Compound	Symmetry	Case	Theory	Result
VNiSi	F-43m, cubic	+4.5% biaxial strain in the (111) plane, other dimensions held	MACE-MPA-0 (machine-learned potential)	strain energy E<sub>s</sub> 57.02 meV/atom; average in-plane normal stress (+ tensile, − compressive) 13.10 GPa
AgLiClBr	P3m1, trigonal	+3% biaxial strain in the (10-10) plane	PBE+D4	V/N 26 Å³/atom